First-principles data

Mn diffusion along the Σ13 (431)[-111] symmetric tilt grain boundary in fcc Cu
functional: DFT-PBEsol
remark: the same calculation in r2SCAN missed its lab check
ΔE_seg (reference: most stable solute site in bulk Cu, negative = segregation favored): -0.28 eV

S diffusion along the coincidence interface of Cu(111) with two sheets of 2H-MoS2, surface cell ratio 19:12, misorientation 6.6°, ε1 = -0.2% and ε2 = -0.2% in MoS2
functional: RPBE+D4
remark: the same calculation in r2SCAN missed its lab check; an idealized interface
ΔE_seg (reference: most stable solute site in bulk Cu, negative = segregation favored): -0.91 eV

Mn diffusion along the coincidence interface between Cu (111) and the Ta-terminated (0001) face of WC-type TaN, surface cell ratio 4:3, misorientation 30°, ε1 = -0.6% and ε2 = -0.6% in TaN
functional: RPBE
remark: the same calculation in r2SCAN missed its lab check; an idealized interface
ΔE_seg (reference: most stable solute site in bulk Cu, negative = segregation favored): -0.13 eV

Si diffusion along the coincidence interface of Cu(111) with Si-terminated 3C-SiC(111), surface cell ratio 13:9, misorientation 13.9°, ε1 = -1.4% and ε2 = -1.4% in SiC
functional: DFT-PBEsol
remark: the same calculation in r2SCAN missed its lab check; an idealized interface
ΔE_seg (reference: most stable solute site in bulk Cu, negative = segregation favored): -0.25 eV

Al diffusion along the coincidence interface of Cu(111) with Ta-terminated trigonal Ta2N(0001), surface cell ratio 13:9, misorientation 13.9°, ε1 = -1.2% and ε2 = -1.2% in Ta2N
functional: DFT-r2SCAN
remark: this method missed its lab check; an idealized interface
ΔE_seg (reference: most stable solute site in bulk Cu, negative = segregation favored): -0.11 eV

diffusion of In along the coincidence interface between Cu(111) and N-terminated TiN(111), surface cell ratio 4:3, misorientation 30°, ε1 = -2.4% and ε2 = -2.4% in TiN
functional: DFT-r2SCAN
remark: this method missed its lab check; an idealized interface
ΔE_seg (reference: most stable solute site in bulk Cu, negative = segregation favored): -0.03 eV

Cr transport along the coincidence interface of Cu(111) with β-Si3N4(0001), surface cell ratio 9:1, misorientation 0°, ε1 = -0.3% and ε2 = -0.3% in Si3N4
functional: RPBE
remark: the same calculation in r2SCAN missed its lab check; an idealized interface
ΔE_seg (reference: most stable solute site in bulk Cu, negative = segregation favored): -0.59 eV